DFT results

The Hg_In defect (next to 3 As and 1 P) in monoclinic ordered In0.8Ga0.2P0.4As0.6 [C2] (1 out of 12) was studied in SG4 (remark: doubtful: it includes the strain energy of another functional's geometry), where its substitution energy equals 1.20 eV.
The S_N defect (site 1 of 2) in tetragonal Ti8CN3 [P-4m2] (1 out of 6) was studied in LAK (remark: doubtful: it includes the strain energy of another functional's geometry), where its substitution energy equals 2.45 eV.
Nb substituting for Se in Na2H4NiSe2O10 [P-1] (1 in 4) was studied in r2SCAN (remark: doubtful: two programs disagree under PBEsol), where its substitution energy equals -5.42 eV.
Within r2SCAN, the Cd_Se defect (site 2 of 2) in hexagonal GaSe [P-6m2] (1 out of 16) (remark: doubtful: it includes the strain energy of another functional's geometry) is found to have a substitution energy of 3.23 eV.
Within TM, the Sc_Zr defect in orthorhombic ZrGeSSe3 [Cmc2_1] (1 out of 6) (remark: doubtful: it includes the strain energy of another functional's geometry) is found to have a substitution energy of 0.44 eV.
Within PBEsol, the Au_Pt defect in rhombohedral Ca2PtSi [R3m] (1 out of 7) (remark: doubtful) is found to have a substitution energy of 0.84 eV.
Na substituting for Nb in wolframite-type ScNbO4 [P2/c] (1 in 4) was studied in HSE06, where its substitution energy equals 13.35 eV.
Within r2SCAN, the Sc_Hf defect (site 2 of 2) in trigonal Hf2Ta3VC6 [P3m1] (1 out of 8) (remark: doubtful) is found to have a substitution energy of 0.20 eV.
Within r2SCAN+D3(BJ), the I_Se defect (next to 1 Cd and 3 Mg) in trigonal MgCdZnSe3 [P3m1] (1 out of 12) is found to have a substitution energy of 1.92 eV.
The Sn_In defect in rhombohedral BaCu2In [R-3m] (1 out of 8) was studied in r2SCAN+SOC (remark: doubtful: it includes the strain energy of another functional's geometry), where its substitution energy equals -0.36 eV.
The Cu_Pt defect in cubic BaPt4Ge12 [Im-3] (1 out of 8) was studied in LDA (remark: doubtful: it includes the strain energy of another functional's geometry), where its substitution energy equals 1.56 eV.
The Sc_In defect in monoclinic In2GeSiO7 [Cm] (1 out of 6) was studied in SevenNet-0 (machine-learned potential), where its substitution energy equals -5.03 eV.
A vanadium substitutional on Ti in tetragonal ScHf2Zr4Ti [P4/mmm] (1 out of 4) was studied in r2SCAN (remark: doubtful: the cells may be in different spin or electronic states, so their differences needn't come from the stated change), where its substitution energy equals 0.35 eV.
The Pd_Ir defect in tetragonal ScIr2In [P4/mmm] (1 out of 16) was studied in MACE-MPA-0 (machine-learned potential), where its substitution energy equals -0.35 eV.
Within PBEsol, the Br_Se defect in rhombohedral Y8BiTe4Se3 [R-3m] (1 out of 6) is found to have a substitution energy of 1.53 eV.
The Hf_Nb defect in rhombohedral CrTa2NbC4 [R3m] (1 out of 4) was studied in r2SCAN+rVV10 (remark: doubtful: it includes the strain energy of another functional's geometry), where its substitution energy equals -0.96 eV.